DFT results

rhombohedral GeRhTe3 (space group R-3), 2D sheet, 3L by r2SCAN+D3(BJ) → EA 4.5 eV
HfAuAl (space group F-43m) by DFT-PBEsol → calculated widest gap in the density of states around EF 0.661 eV, calculated HOMO-LUMO energy gap ΔEHL 0.661 eV
Sr3CaRh2Ag2N2 (space group Fmmm) by r2SCAN+SOC → ΔEf -0.5 eV/atom
Bi2Te3-type In2Te3 (space group R-3m), gold dopant on an indium site (AuIn), 25% Au substitution by MS1 → near-Fermi-level density of states (DOS, window half-width ≈ 0.4 eV) 0.389 states/eV per atom
monoclinic Ba2HfS4 (space group P21/m), neutral missing sulfur atom (VS) (site 3 of 3), supercell size: 28 atoms by PBEsol0 → calculated widest gap in the density of states around EF 2.556 eV, calculated HOMO-LUMO energy gap ΔEHL 1.774 eV
Fe4Ge, (110)-oriented slab, ~9 Å thick by DFT-PBEsol → calculated band gap Eg 0.0 eV
monoclinic Mg8Au2Cu4AlGa (space group P2/m) by HISS → calculated band gap Eg 0.0 eV
(110) monoclinic Y2V2O7 surface (space group C2/m), 16.0-Å-thick slab by DFT-PBEsol → ionisation energy 3.1 eV
orthorhombic InGaP2 (space group Cmmm) by DFT-PBEsol → Debye temperature derived from elastic moduli 304.6 K
tetragonal Ge3C2 (space group I-4m2), neutral missing germanium atom (VGe) (site 1 of 4), Ge-rich limit, 50-atom supercell by DFT-HSE06 (remark: doubtful: it includes the strain energy of another functional's geometry) → energy of formation 5.4 eV
Pt8PdAl2 (space group C2/m), (001) surface, 5.9 Å film by WC (remark: doubtful: it includes the strain energy of another functional's geometry) → surface formation energy 2.2 J m-2
cubic Sc3AlO (space group Pm-3m), germanium dopant on an aluminum site (GeAl), 1 of 8 replaced by BEEF-vdW (remark: doubtful: it includes the strain energy of another functional's geometry) → substitution energy E_sub -0.2 eV
(110) monoclinic Ni3In4 surface (space group C2/m), 11.6-Å-thick slab by DFT-r2SCAN → surface formation energy 1.2 J m-2
(110) tetragonal TaSe4 surface (space group P4/mcc), 16.7-Å-thick slab by GAM → workfunction 3.8 eV
(010) orthorhombic HfZr2N surface (space group Immm), 4.4-Å-thick slab by DFT (LDA) → near-Fermi-level density of states (DOS, window half-width ≈ 0.2 eV) 0.584 states/eV per atom
Hf2PdSi2 (space group P4/mbm) by DFT-PBEsol → near-Fermi-level density of states (DOS, window half-width ≈ 0.4 eV) 0.348 states/eV per atom